Simulation summary

Q: What does PBE give for antifluorite Mg2Sn(111) surface (3.9 Å thick)?
A: The average distance from each atom to its closest neighbor is 2.887 Å, the film thickness (nucleus to nucleus) is 1.558 Å and the shortest interatomic distance is 2.887 Å.

Q: What does LDA give for BaGe2Zr(100) surface (Pmn21, No. 31) (5.8 Å thick)?
A: The average distance from each atom to its closest neighbor is 2.751 Å, the film thickness (nucleus to nucleus) is 4.918 Å and the shortest interatomic distance is 2.515 Å.

Q: What does r2SCAN give for F2Mg(001) surface (Pa-3, No. 205) (4.9 Å thick)?
A: The average distance from each atom to its closest neighbor is 1.913 Å, the film thickness (nucleus to nucleus) is 3.840 Å and the shortest interatomic distance is 1.874 Å.

Q: What does LDA give for β-N2SZr2(11-20) surface (7.1 Å thick)?
A: The average distance from each atom to its closest neighbor is 2.164 Å, the film thickness (nucleus to nucleus) is 6.697 Å and the shortest interatomic distance is 2.036 Å.

Task: estimate the r2SCAN result for Br6CdCs2Mg(10-10) surface (P-3m1, No. 164) (6.6 Å thick).
Answer: average distance from each atom to its closest neighbor 2.884 Å, film thickness (nucleus to nucleus) 4.258 Å and shortest interatomic distance 2.663 Å

Task: estimate the PBE+D3(BJ) result for a sheet of HfZrS2Se2 (P2/m) (1 layer).
Answer: average distance from each atom to its closest neighbor 2.586 Å, geometric thickness (center to center of the outermost atoms) 3.252 Å, unit-cell parameter a 3.689 Å and b lattice parameter 6.370 Å

Task: estimate the PBE result for MoOS(100) surface (Cmmm, No. 65) (10.4 Å thick).
Answer: average distance from each atom to its closest neighbor 2.071 Å, film thickness (nucleus to nucleus) 9.381 Å and shortest interatomic distance 1.837 Å

Q: What does PBE give for a (110)-oriented surface of orthorhombic tridymite (O2Si) (C2221, No. 20) (13.2 Å thick)?
A: The average distance from each atom to its closest neighbor is 1.603 Å, the film thickness (nucleus to nucleus) is 11.99 Å and the shortest interatomic distance is 1.545 Å.